First-principles data

compound  space group  functional  formation energy [eV per atom]
BaAu2O4  Pnma  r2SCAN  -1.08
Ta2PtSe7  C2/m  r2SCAN+rVV10  -0.72
monoclinic Ir2 Mo1  C2/c, #15  r2SCAN  -0.36
Sr3P2H4  Pna21  r2SCAN+rVV10  -0.80